DFT results

compound	space group	case	functional	hole mass (harmonic mean over directions) [m_e]
Ti2Si3C5	P3m1, No. 156	at 8 GPa	r2SCAN	1.388